Calculated properties

a-InGaZnO4, mean spectrum of 8 random O atoms, undefected host, quenched structure no. 5, broadening width 1 eV, energies corrected to reproduce the experimental peak in ZnO
functional: r2SCAN with half a core hole
remark: not checked against measurements; a learned potential made the glass
absolute height of the 1st of 2 peaks in the oxygen K-edge absorption spectrum: 0.98 Mb
σ_abs at O K-edge peak 2 of 2: 1.01 Mb